DFT results

Within HSE, an O vacancy near the interface of HfO2/SiO2 on Si(001) (0.5 Å into the amorphous SiO2 from interface 2, the first interface of SiO2 with HfO2, at a site bonded to 2 Hf + 1 Si) (remark: one site in one model; a metastable level; a nearby site is lower; a lower state of another sort isn't counted; this method missed its lab check) is found to have a +1/0 trap level above the silicon valence band edge of 0.19 eV, an E_CBM(Si) − ε(+1/0) of 0.93 eV, a (+1/0) charge transition level above the a-SiO2 VBM of 3.73 eV, a thermodynamic transition level (+1/0), energy below the conduction band minimum of amorphous SiO2 of 3.74 eV, a (+1/0) charge transition level above the a-HfO2 VBM of 3.39 eV and a thermodynamic transition level (+1/0), energy below the conduction band minimum of amorphous HfO2 of 2.16 eV. Within HISS, N vacancy close to the Si(111)/Si3N4 interface (3-coordinated site (all Si) in amorphous Si3N4, 2.9 Å away from interface 2) (remark: one site in one model; one charge is only metastable; includes a wider rearrangement of the stack; the same calculation in HSE06 missed its lab check) is found to have a 0/-1 trap level above the silicon valence band edge of -0.76 eV. Within TASK, a Si dangling bond back-bonded to three Si atoms near the nitrided SiO2/Si(001) interface (Si side of interface 1, d = 1.4 Å) (remark: one site in one model; the same calculation in HSE06 failed its lab check) is found to have a 0/-1 trap level above the silicon valence band edge of 0.53 eV. A Si dangling bond (backed by three Si, a model of the Pb1 centre) with added SH near the interface of Si4O5N2/Si(001) (Si side of interface 2, d = 1.1 Å) was studied in HSE (remark: one site in one model; one charge is only metastable; a lower structure may be missing; this method missed its lab check), where its +1/0 trap level above the silicon valence band edge equals -0.23 eV. a Si vacancy near the interface of HfO2 on Si(001) (1.7 Å into the Si from interface 1, the upper (001) face of Si against HfO2, at a site bonded to 4 Si) was studied in r²SCAN (remark: one site in one model; one charge is only metastable; includes a wider rearrangement of the stack; not converged with the cell's size; the same calculation in HSE06 missed its lab check), where its +2/+1 trap level above the silicon valence band edge equals -0.04 eV and its +1/0 trap level above the silicon valence band edge equals 0.78 eV.